Calculated properties

At the HSEsol level, Mg2Cd4Se2S3Te (No. 8) (remark: doubtful: it includes the strain energy of another functional's geometry) shows a formation energy referenced to the Cm phases of Mg2Cd4Se5Te and Mg2Cd4S5Te of -1.530 meV atom⁻¹.